Simulation summary

formula	symmetry	functional	net magnetization [μ_B/atom]
Sn7TiO16	Immm	r2SCANh	0.00